Computed values

[r²SCAN] NiSiP₂ in #156: formation energy from the elements = -0.28 eV per atom